First-principles data

Formula, Symmetry, Case, Theory, Remark, Result
Ir₆Ge₂Si, "P-6, no. 174", -, MACE-MPA-0 (machine-learned potential), without LO-TO splitting, highest zone-center phonon frequency 385 cm-1
tin(II) bromide (SnBr₂), "C2/m, no. 12", "+1.5% strain along the [100] axis, no transverse cell relaxation", r2SCAN+rVV10, -, mean distance to the nearest neighbour 2.888 Å; shortest distance from Sn to its first shell of neighbours 2.798 Å; longest distance from Sn to its first shell of neighbours 3.053 Å
ReIr₃, "P6₃/mmc, no. 194", -, TPSS, -, formation energy -0.13 eV/atom
HfAsP, "P4/nmm, no. 129", -, PET-OMat-S (machine-learned potential), -, bulk modulus 108 GPa
Sn₃MgO₄, "Amm2, no. 38", -, optB88-vdW, -, calculated band gap 1.09 eV
Ga₅P₂As₃, "Imm2, no. 44", -, PBEsol, -, longitudinal speed of sound in a polycrystal 5.313 km/s; transverse speed of sound in a polycrystal 3.102 km/s; elastic Debye temperature 367.8 K
WVIr2, P4/mmm, -, PET-OMat-S (machine-learned potential), -, bulk modulus 281 GPa
Heusler TiPd₂In, -, -, r2SCAN, -, elastic constant C44 68.08 GPa; Poisson's ratio (Hill average) 0.403
AlB2-type calcium disilicide, -, P = 10 GPa, MACE-MPA-0 (machine-learned potential), -, lowest optical phonon at the zone centre (negative if imaginary) 65.43 cm⁻¹
SrMoF6, P312, -, BEEF-vdW, -, volume 17.7 Å³/atom
Y₂VCu₃, "R-3m, no. 166", -, r2SCAN, -, density 6.472 g/cm³; mean distance to the nearest neighbour 2.820 Å; lattice constant a 5.338 Å; lattice constant c 13.08 Å; mean distance from the Cu site to its 12 nearest neighbours 2.900 Å
Ag₅InF₈, "I-4, no. 82", -, SevenNet-0 (machine-learned potential), -, lowest optical phonon at the zone centre (negative if imaginary) 32.33 cm⁻¹